A nearest-neighbor B(Si)–Cl(C) pair in 4H-CSi (4H polytype, charge -1, spin 1/2, on the hexagonal site of C and the quasi-cubic site of Si, about C1 symmetry, nucleus: C with 4 Si at 1.88 to 1.89 Å, 4.42 Å from the atom with the most spin) was studied in hybrid DFT (HSE06), where its isotropic ¹³C hyperfine coupling a equals 23.1 MHz, its axial ¹³C hyperfine coupling b (A∥ = a + 2b) equals 1.47 MHz, its net spin on the atom (in its Voronoi cell) equals 0.016 electrons, its net s spin on the atom (in its PAW sphere) equals 0.003 electrons and its net p spin on the atom (in its PAW sphere) equals 0.008 electrons.